IrNi6PtSi8 [Pm, no. 6], (001)-plane biaxial strain: +2.4% by LDA → calculated energy band gap 0.00 eV
full-Heusler Co2MnSi by PBE → calculated energy band gap 0.00 eV; vs measured: band gap = 0 eV (full-Heusler, metallic, no gap)
ordered In0.5Al0.5N [P3m1, no. 156] by HSE06+D3(BJ) → calculated energy band gap 1.72 eV; vs measured: In0.5Al0.5N (alloy, wurtzite, P63mc): optical gap = 2.56 eV (film, sputtered on sapphire, degenerate n-type 10^20-10^21 cm-3, Burstein-Moss shifted)
CaZrPd4Bi2 [R-3m] by WC → calculated energy band gap 0.00 eV
Al3NP2 [P3m1], +3% biaxial strain in the (0001) plane, other dimensions held by LDA (remark: doubtful: the gap is so narrow that the bands may be crossed or inverted) → calculated energy band gap 0.13 eV
chalcopyrite CdSb2Sn, (001) biaxial strain, ε_∥ = +1.5%, ε_⊥ = 0 by optB88-vdW → calculated energy band gap 0.00 eV
Li2NaO2Rb [Pmn21, no. 31], uniaxial strain ∥ [001]: +2.4%, transverse dimensions constant by PBE+D3(BJ) → calculated energy band gap 1.65 eV
ordered Sn0.5Si0.5C [P-4m2, no. 115], at the lattice parameters of TiSiC2 by PBE → calculated energy band gap 1.02 eV